Computed values

When CuFeC₂O₆ (R3̄, rhombohedral) (-0.75% biaxial strain in the (0001) plane) is calculated with PBE+D2, the net magnetic moment μ is 0.50 μB/atom.